HSE06+D3(BJ) run on HfZrSe₁₀ [Amm2] (remark: doubtful: it includes the strain energy of another functional's geometry) finished: energy of mixing from ZrSe5 and HfSe5 in the Cmcm structure = 0.005 meV/atom
SevenNet-l3i5 (machine-learned potential) run on Zn₃Te₂Se [Immm] finished: volume = 22.5 Å³ per atom
HSE06+D3(BJ) run on BiSe₂S₃F [P1] finished: volume = 23.4 Å³ per atom
HSE06 run on Ba₃ZnN₂O [P4/mmm] (remark: without LO-TO splitting) finished: highest zone-center phonon = 645 cm⁻¹